compound  space group  case  functional  remark  result
Nb2AsP  Imm2  (010) surface, 10.2 Å film  r2SCAN  -  work function φ 4.68 eV
Nb$_{7}$C$_{3}$N$_{4}$  P-6m2, no. 187  P-on-N substitution (site 2 of 2), 25% P  r²SCAN+rVV10  -  DOS near E$_{F}$ (about ±0.4 eV) 0.476 states/eV per atom
ruthenium boride Ru$_{7}$B$_{3}$  P6$_{3}$mc, no. 186  P-on-B substitution, 1 in 12  r2SCAN  -  DOS near E$_{F}$ (about ±0.4 eV) 0.843 states/eV per atom
tantalum manganese sulfide TaMn$_{2}$S$_{6}$  C2/m, no. 12  neutral H interstitial, 27-atom cell, from the pure elements  r²SCAN+rVV10  -  defect formation enthalpy ΔH$_{f}$ 0.45 eV
intermetallic Zr$_{2}$InAl(100) slab  I-4m2, no. 119  4.1 Å film  TM  -  DOS near E$_{F}$ (about ±0.2 eV) 0.775 states/eV per atom
niobium tungsten oxide NbWO$_{4}$  I4$_{1}$md, no. 109  (110) slab, 9.8 Å film  r2SCAN  -  work function φ 5.02 eV
intermetallic Co$_{3}$CuAl$_{4}$(110) slab  P4/mmm, no. 123  8.0 Å film  LDA  -  DOS near E$_{F}$ (about ±0.2 eV) 0.643 states/eV per atom
magnesium tin oxide MgSn$_{2}$O$_{3}$  Pmmn, no. 59  neutral vacancy on the Mg sublattice, 24-atom cell, from the pure elements  r²SCAN+D3(BJ)  -  defect formation enthalpy ΔH$_{f}$ 5.19 eV
Nb$_{3}$CN$_{2}$(010) slab  P2$_{1}$, no. 4  15.6 Å film  HSE06  -  calculated energy gap 0.00 eV
intermetallic Ta$_{3}$In(110) slab  P4/mmm, no. 123  12.1 Å film  r²SCAN+D3(BJ)  -  DOS near E$_{F}$ (about ±0.2 eV) 0.662 states/eV per atom
RbNaPb2As2  P3m1  -  AM05  doubtful: it includes the strain energy of another functional's geometry  E$_{form}$ -0.32 eV atom⁻¹
intermetallic Ca$_{2}$AgIn  Fm-3m, no. 225  neutral Ag antisite on the In site, 32-atom cell  HSE06  -  DOS near E$_{F}$ (about ±0.4 eV) 0.497 states/eV per atom
ZrTa2  P63/mmc  (10-10) surface, 4.8 Å film  r2SCAN  -  DOS near E$_{F}$ (about ±0.2 eV) 1.193 states/eV per atom
intermetallic SrCuBi  P4/nmm, no. 129  La-on-Sr substitution, 1 in 8  r²SCAN-L  doubtful: it includes the strain energy of another functional's geometry  substitution energy E$_{sub}$ -0.12 eV
titanium gallium nitride Ti$_{6}$GaN  -  slab cut parallel to the (11-20) plane, about 12 Å thick (on the ordered crystal's own axes)  PBEsol  -  unit-cell edge length a 5.007 Å; lattice constant b 6.404 Å; average nearest-neighbor distance ⟨d$_{NN}$⟩ 2.113 Å; out-of-plane distance between the outermost atoms 10.50 Å
magnesium indium aluminum selenide MgInAlSe$_{4}$  I-4, no. 82  Ge-on-Al substitution, 1 in 8  r2SCAN  -  M$_{tot}$ per cell 1 μB; largest local magnetic moment (spin contribution) 0.169 μB